r²SCAN gives BaPtP2 [#10] an ε2^inter(0.5 eV) of 3.6, an ε2^inter(0.75 eV) of 3.3, an ε2^inter(1 eV) of 2.9, an ε2^inter(1.25 eV) of 4.5, an ε2^inter(1.5 eV) of 10 and an ε2^inter(2 eV) of 16.

r²SCAN predicts that La5Cu4As4O4Cl2 [#139] has an ε2^inter(0.5 eV) of 8.6, an ε2^inter(0.75 eV) of 15, an ε2^inter(1 eV) of 5.5, an ε2^inter(1.25 eV) of 1.4, an ε2^inter(1.5 eV) of 2.5 and an ε2^inter(2 eV) of 18.

r²SCAN predicts that PdInSb [#216] has an ε2^inter(3 eV) of 13 and an ε2^inter(5 eV) of 6.9.

r²SCAN predicts that Ti3Sn [#223] has an ε2^inter(3 eV) of 14 and an ε2^inter(5 eV) of 7.1.

r²SCAN predicts that HfCuSi [#129] has an ε2^inter(0.5 eV) of 16, an ε2^inter(0.75 eV) of 23, an ε2^inter(1 eV) of 15, an ε2^inter(1.25 eV) of 15, an ε2^inter(1.5 eV) of 14 and an ε2^inter(2 eV) of 15.

r²SCAN predicts that YAgAu2Al2 [#164] has an ε2^inter(0.5 eV) of 58, an ε2^inter(0.75 eV) of 50, an ε2^inter(1 eV) of 27, an ε2^inter(1.25 eV) of 18, an ε2^inter(1.5 eV) of 19 and an ε2^inter(2 eV) of 11.

r²SCAN gives MgIn8Ga6 [#148] an ε2^inter(0.5 eV) of 121, an ε2^inter(0.75 eV) of 78, an ε2^inter(1 eV) of 65, an ε2^inter(1.25 eV) of 64, an ε2^inter(1.5 eV) of 45 and an ε2^inter(2 eV) of 26.

r²SCAN predicts that Ti5Ga [#189] has an ε2^inter(3 eV) of 15 and an ε2^inter(5 eV) of 6.1.

r²SCAN gives La4InSnN [#63] an ε2^inter(3 eV) of 9.4 and an ε2^inter(5 eV) of 7.0.

r2SCAN+rVV10 predicts that Bi3In3S8 [#166] has an ε2^inter(3 eV) of 5.3 and an ε2^inter(5 eV) of 10.

r²SCAN predicts that Y4RuIr2 [R-3m] has an ε2^inter(0.5 eV) of 59, an ε2^inter(0.75 eV) of 52, an ε2^inter(1 eV) of 40, an ε2^inter(1.25 eV) of 27, an ε2^inter(1.5 eV) of 22 and an ε2^inter(2 eV) of 12.

r²SCAN predicts that NbPd2Cu [#139] has an ε2^inter(0.5 eV) of 43, an ε2^inter(0.75 eV) of 42, an ε2^inter(1 eV) of 32, an ε2^inter(1.25 eV) of 26, an ε2^inter(1.5 eV) of 24 and an ε2^inter(2 eV) of 27.